Compound, Case, Functional, Remark, Tensile surface stress along the 5.04 Å in-plane lattice vector (compression negative) [N/m], "τ⊥ (surface stress normal to the 5.04 Å cell edge, tension positive) [N/m]", Absolute in-plane shear surface stress parallel to the 5.04 Å cell edge [N/m]
free-standing (110) slab of polar orthorhombic (Pca21) HfO2 with 12 cation layers, "polar axis c, bare", r2SCAN+rVV10, not checked against measurements, -2.64, 0.86, 0.02